Simulation summary

| Formula | Space group | Method | Result |
|---|---|---|---|
| CrSbS$_{3}$ | P2$_{1}$/m | r²SCAN+rVV10 | gap slope with pressure -69.4 meV/GPa; theoretical gap slope with log volume 2.32 eV; theoretical least direct gap slope with log volume 1.37 eV; log moment slope with log volume 0.16; hydrostatic bulk modulus 33.5 GPa |
| Ac$_{3}$Mg$_{2}$VO$_{9}$ | P-3m1 | DFT-r2SCAN | distance to the next valence band 0.00 eV |
| C$_{10}$H$_{8}$N$_{6}$ | P2$_{1}$/c | r²SCAN+rVV10 | hole mass (along c) 1.8 m_e; hole mass (along b) 3.0 m_e |
| Nd2ZrSe5 | Pnma | DFT-r2SCAN | electrons per atom (filled shells, Nd 5d) 1.9; electrons per atom (filled shells, Zr 4d) 2.6; electrons per atom (filled shells, Se 4p) 4.6; band centre from the valence band top (filled shells, Se 4p) -2.55 eV |
| La$_{4}$Bi$_{2}$O | I4/mmm | r²SCAN+rVV10 | interband ε2 (0.5 eV) 44; interband ε2 (0.75 eV) 36; interband ε2 (1 eV) 13; interband ε2 (1.25 eV) 14; interband ε2 (1.5 eV) 9.3; interband ε2 (2 eV) 9.6 |
| SrCuInTe3 | P21/m | r²SCAN+rVV10 | band centre from the valence band top (filled shells, Te 5s) -11.28 eV; electrons per atom (filled shells, Te 5p) 4.8; band centre from the valence band top (filled shells, Te 5p) -2.71 eV |
| Sc$_{5}$IrPt$_{2}$ | Pbam | DFT-r2SCAN | absorption of a small sphere in water (400 to 700 nm) 16 μm²/μm³; absorption of a small sphere in water (700 to 1350 nm) 5.3 μm²/μm³ |
| Zr$_{2}$Pd$_{2}$GaSb | I-42d | DFT-r2SCAN | field gradient Vzz (Zr) 2.61 ×10²¹ V/m²; field gradient's asymmetry (Zr) 1; quadrupole coupling size (Zr) 11.1 MHz; highest NQR line (Zr) 2.94 MHz; field gradient Vzz (Ga) -0.97 ×10²¹ V/m²; field gradient's asymmetry (Ga) 0.00 |
| Ba$_{12}$SrCa$_{3}$Ru$_{8}$O$_{36}$ | P-3m1 | r²SCAN shifted to the HSE06 gap | refractive index at long wavelengths 2.23; electronic permittivity 4.97; refractive index at 589 nm 2.38; birefringence at long wavelengths 0.122; birefringence at 589 nm 0.224; onset of direct absorption at 1 per μm 2.78 eV |
| Ti$_{5}$Pd$_{4}$In | Pmmm | DFT-r2SCAN | states at the Fermi level per eV per atom of its element (Ti 3d) 1.07; states at the Fermi level per eV per atom of its element (Pd 4d) 0.28; states at the Fermi level per eV per atom of its element (In 5s) 0.066; states at the Fermi level per eV per atom of its element (In 5p) 0.19 |
| Y$_{6}$RhZn$_{5}$ | Cmmm | DFT-r2SCAN | electrons per atom (filled shells, Y 4d) 2.4; band centre from the Fermi level (filled shells, Y 4d) -1.87 eV; electrons per atom (filled shells, Rh 4d) 8.4; band centre from the Fermi level (filled shells, Rh 4d) -2.44 eV; electrons per atom (filled shells, Zn 3d) 9.9; band centre from the Fermi level (filled shells, Zn 3d) -7.26 eV |
| Na$_{2}$LiOCl | P4/mmm | DFT-r2SCAN | hole mass (in the ab plane) 6.7 m_e; hole mass (along c) 7.2 m_e |